DFT-r2SCAN run on ordered Mg0.5Hg0.5Pd (P4/mmm, No. 123) finished: D_calc = 10.97 g/cm³, E_compound − E_competing phases = 45 meV/atom, cohesive energy (E_coh) = 3.07 eV atom⁻¹, DOS(E_F) = 0.24 per eV per atom
an independent-particle absorption spectrum (r²SCAN+rVV10, shifted to HSE06's gap) run on Sc2MoO6 (P312, No. 149) finished: birefringence at 589 nm = 0.069, n at 589 nm = 2.47, computed absorption onset offset E_onset − E_g = 0.00 eV
r²SCAN+rVV10 run on Rb2BeTiO4 (Cm, No. 8) finished: heat of formation = -2.72 eV atom⁻¹
DFT-r2SCAN run on double perovskite Ba2ZnMoO6 finished: net magnetic moment μ = 0.00 Bohr magnetons per atom
a learned potential, Reuss's bound at 300 K, on a structure that the potential relaxed and DFT didn't run on NaLa3O4 (Pm-3m) finished: bulk modulus in the Reuss approximation at room temperature computed with a machine-learned force field = 125.6 GPa
DFT-r2SCAN run on NiRhIr8 (P4/m, No. 83) finished: net magnetic moment μ = 0.13 Bohr magnetons per atom
r²SCAN+rVV10 run on Li7F (P4/nmm, No. 129) finished: heat of formation = -0.75 eV atom⁻¹
DFT-r2SCAN run on Rb2PbF6 (P-3m1) finished: static dielectric constant κ = 7.1
DFT-r2SCAN run on NaBr (P63/mmc, No. 194) finished: heat of formation = -1.75 eV atom⁻¹; vs expt.: NaBr (Fm-3m): formation enthalpy -86 kcal/mol (298 K)
DFT-r2SCAN run on YIr2Si2 (I4/mmm, No. 139) finished: electrical resistivity due to phonon scattering at room temperature in the direction of highest conductivity, calculated with r²SCAN = 11.27 micro-ohm cm, resistivity anisotropy ρ_max/ρ_min (r2SCAN) = 2.24, r2SCAN electron-phonon resistivity at 77 K in the Ziman approximation = 2.49 micro-ohm cm, temperature coefficient of resistivity (TCR) due to electron-phonon scattering at room temperature, calculated with r2SCAN = 0.385 % per K, Drude relaxation time at room temperature (r2SCAN) = 13.7 fs, r2SCAN plasma frequency = 4.48 eV
DFT-r2SCAN run on SrPd2Zn2 (I4/mmm, No. 139) finished: computed energy gap = 0.00 eV
PBEsol, at 300 K with vibrations run on TbNi2Sn (Fm-3m, No. 225) finished: V(300 K) from PBEsol including phonons = 16.66 Å³/atom